Simulation summary

According to DFT-PBEsol, a two-dimensional crystal of GaS has a wavenumber of the lowest-lying optical phonon at the Brillouin zone centre (negative if imaginary) of 67.21 cm⁻¹.

At the DFT (LDA) level, CdZnS2 [R3m] shows a computed direct gap E_g,dir of 1.159 eV.

According to DFT-PBEsol, hcp Li [P6_3/mmc] (+3.6% (11-20) biaxial strain, out-of-plane dimension fixed) has a mean density of states in a window of roughly ±0.2 eV centred on E_F of 0.502 states/eV per atom, an avg. Fermi velocity v_F of 7.930 10⁵ m/s, an energy relative to the unstrained structure of 5.002 meV per atom and an average of the two in-plane principal stresses (tension taken as positive) of 1.006 GPa.

At the rigid-ion Morse (force field) level, tetragonal ZrGeO4 [I-4m2] (remark: doubtful: it relaxed to a cell whose proportions differ from the given one's by over 8%) shows a C44 of 60.74 GPa, a ν_H of 0.331, a longitudinal wave speed c_L in a polycrystal of 7.997 km/s, a polycrystalline transverse sound velocity of 4.019 km/s and a Θ_D (elastic) of 581.1 K.

According to PET-MAD-S 1.6 (machine-learned potential), orthorhombic Ta5TiC6 [Cmmm] (uniaxially strained by +1.5% along [100]) has an energy relative to the unstrained structure of 4.299 meV per atom and a uniaxial stress (tension positive) of 8.166 GPa.

At the PBE+D3 level, In2SeS [P-6m2] shows a hole eff. mass (directional harmonic avg.) of 0.132 m_e.

At the DFT-PBEsol level, double perovskite Ba2LiOsO6 (remark: doubtful: the smearing may have much effect on the result) shows a largest on-site spin moment of 0.000 Bohr magnetons.

According to hybrid DFT (HSE06), tetragonal NaCuSe [P4/nmm] (uniaxially strained by -2.4% along [110]) has a computed E_gap of 1.28 eV.

At the DFT-PBEsol level, tetragonal AlZrCN [P4/mmm] (+1.5% isotropic strain within the (001) plane) shows a volume of 11.3 Å³/atom.

According to PET-MAD-S 1.6 (machine-learned potential), rhombohedral ScAlN2 [R-3m] has a wavenumber of the lowest-lying optical phonon at the Brillouin zone centre (negative if imaginary) of 177.9 cm⁻¹.

According to SevenNet-0 (machine-learned potential), monoclinic FeCoNi2Si8 [Cm] (remark: without LO-TO splitting) has a highest-frequency Γ mode without LO–TO splitting of 372 cm⁻¹.

At the DFT (r2SCAN) level, tetragonal Sr3HfZr2O9 [P4/mmm] shows a lattice parameter a of 4.135 Å, a lattice parameter c of 12.41 Å, a ρ_calc of 6.009 g cm⁻³, an average distance from each atom to its closest neighbor of 2.233 Å, a shortest center-to-vertex distance in the Hf coordination polyhedron of 2.046 Å and a longest Hf bond length in the first coordination shell of 2.068 Å.